First-principles data

r2SCAN+rVV10 gives a vacuum-separated ZrO2 (100) slab containing 6 cation planes and constructed from the non-centrosymmetric orthorhombic structure (space group Pca2_1) (polar axis c, 1×2 cell, bare, doped with 1 Al for Zr and 1 F for O per 51 Å² cell, dopants in the middle layers) (remark: not checked against measurements; the doped film is only metastable) a ΔE_sol per Al dopant, α-Al2O3 + HF → m-ZrO2 + H2O of -0.111 eV per Al and a vacuum-level step change abs(ΔE_vac(doped) − ΔE_vac(undoped)) of 0.05 eV.